DFT results

When Al$_{2}$Ga$_{5}$InS$_{8}$ (space group P3m1, #156) is calculated with DFT (LDA), the hole mass (harmonic mean over directions) is 0.477 m_e.

We ran DFT-PBEsol on CdSe$_{2}$Zn (space group P3m1, #156) ([0001] axis strained uniaxially by +1%) and found that its hole mass (harmonic mean over directions) is 0.185 m_e, its energy relative to the unstrained cell is 0.627 meV/atom and its uniaxial stress, positive in tension is 0.849 GPa.

We ran PW91 on AlGaO$_{6}$Sc$_{2}$ (space group P$\bar{6}$m2, #187) (-3.6% isotropic strain within the (0001) plane) and found that its hole mass (harmonic mean over directions) is 1.413 m_e, its energy relative to the unstrained cell is 32.57 meV/atom and its mean in-plane stress, positive in tension is -13.95 GPa.

When ScTaO4 (space group P-4m2) (on the lattice of AlTaO4) is calculated with DFT-PBEsol, the hole mass (harmonic mean over directions) is 1.040 m_e.

We ran DFT-PBEsol on YAlO3 (space group R32) (remark: doubtful) and found that its hole mass (harmonic mean over directions) is 1.675 m_e.

When Cl$_{6}$Na$_{2}$Re (space group Fm$\bar{3}$m, #225) is calculated with DFT (r2SCAN), the hole mass (harmonic mean over directions) is 1.559 m_e and the largest spin moment on one atom is 2.469 μB.

We ran LAK on Ga$_{2}$O$_{6}$SrTi (space group R32, #155) (fixed SrAl$_{2}$TiO$_{6}$ cell) (remark: doubtful) and found that its hole mass (harmonic mean over directions) is 1.865 m_e.

When Ga3AlP4 (space group Amm2) (at 1.5 GPa) is calculated with rSCAN, the hole mass (harmonic mean over directions) is 0.258 m_e.

When AgSTeY (space group Pmm2, #25) (-1% isotropic strain within the (001) plane) is calculated with GLLB-SC, the hole mass (harmonic mean over directions) is 0.617 m_e.

When GeSiO4 (space group P-6m2) is calculated with LAK (remark: doubtful), the hole mass (harmonic mean over directions) is 1.888 m_e.

We ran LAK on Ba3HfTi2O9 (space group Pmm2) (+1.6% biaxial strain in the (001) plane, other dimensions held) (remark: doubtful) and found that its hole mass (harmonic mean over directions) is 1.348 m_e.

When Ba$_{2}$O$_{6}$SnTi (space group P4/mmm, #123) ([100] axis strained uniaxially by +0.75%) is calculated with DFT-PBEsol (remark: doubtful), the hole mass (harmonic mean over directions) is 1.091 m_e.

When Cu$_{2}$InO$_{4}$Sc (space group P$\bar{3}$m1, #164) is calculated with DFT (r2SCAN), the hole mass (harmonic mean over directions) is 2.712 m_e, the shear modulus (Hill average) is 44.38 GPa, the Young's modulus (Hill average) is 120.8 GPa, the elastic constant C11 is 206.0 GPa and the elastic constant C12 is 77.18 GPa.

We ran DFT-PBEsol on ZrTi3O8 (space group Cm) (+3% biaxial strain in the (010) plane, other dimensions held) and found that its hole mass (harmonic mean over directions) is 2.239 m_e, its energy relative to the unstrained cell is 22.57 meV/atom and its mean in-plane stress, positive in tension is 9.434 GPa.

When Si$_{11}$Sn (space group C2, #5) is calculated with DFT (LDA), the hole mass (harmonic mean over directions) is 0.214 m_e.

When AlB7N8 (space group Pmm2) is calculated with r2SCAN+D3(BJ) (remark: doubtful), the hole mass (harmonic mean over directions) is 1.267 m_e.